First-principles data

amorphous In-Ga oxide (In:Ga = 3:1), O atom (bonded to 3 In and 1 Ga at 2.04 to 2.24 Å), defect-free, quenched sample 6 by r2SCAN with semicore states (remark: such values missed their lab check; a learned potential made the glass) → ¹⁷O QCC (C_Q) -2.55 MHz
the gas-phase addition MoO2(acac)2 + N2H4 → MoO(NH2NH)(acac)2(OH), acac: acetylacetonate by ωB97X-D3(BJ) → Hirshfeld (stockholder) charge of molybdenum in the product 0.88 e